DFT results

compound  symmetry  functional  ΔE for O2 release [eV per molecule]  first-step weight loss due to O2 release [%]
BaCeO3  Pnma  HSE06  7.20  1.2
Ba6Bi2O11  P1  r2SCAN  3.14  2.3